wurtzite-type ZnO with beryllium substituted on 8.33% of the cation sites, (0001) film at -1% biaxial strain, one quasi-random Zn44Be4O48 cell, uniform polarization reversal through the layered hexagonal structure
functional: r2SCAN+rVV10
remark: this method missed its lab check; real films switch at far lower fields
intrinsic coercive field from the path's steepest slope (forward): 35.4 MV/cm
intrinsic coercive field from the path's steepest slope (backward): 36.0 MV/cm

Be-doped polar orthorhombic HfO2 (Pca2₁) with Be on 3.12% of cation sites and charge-compensating vacancies on 1.56% of O sites, (111) film at 0% biaxial strain, one quasi-random Hf31BeO63 cell, uniform polarization reversal with the polar and spacer layers swapping roles
functional: r2SCAN+rVV10
remark: this method missed its lab check; another path to the same state is lower; real films switch at far lower fields
intrinsic coercive field from the path's steepest slope (forward): 16.7 MV/cm
intrinsic coercive field from the path's steepest slope (backward): 16.5 MV/cm

anion-doped polar o-ZrO2 with 3.12% of the anion sites occupied by N and 1.56% of the O sites vacant as charge compensation, (111) film at 0% biaxial strain, Zr32O61N2 cell, uniform polarization reversal through the tetragonal structure
functional: LDA
remark: the same calculation in r2SCAN+rVV10 missed its lab check; real films switch at far lower fields
intrinsic coercive field from the path's steepest slope (forward): 8.7 MV/cm
intrinsic coercive field from the path's steepest slope (backward): 6.9 MV/cm

polar orthorhombic (Pca21) Hf0.5Zr0.5O2 with Lu on 6.25% of the cation sites and compensating vacancies on 1.56% of the O sites, (111) film at -2% biaxial strain, one quasi-random Hf15Zr15Lu2O63 cell, uniform polarization reversal with the polar and spacer layers swapping roles
functional: r2SCAN+rVV10
remark: this method missed its lab check; real films switch at far lower fields
intrinsic coercive field from the path's steepest slope (forward): 8.9 MV/cm
intrinsic coercive field from the path's steepest slope (backward): 8.1 MV/cm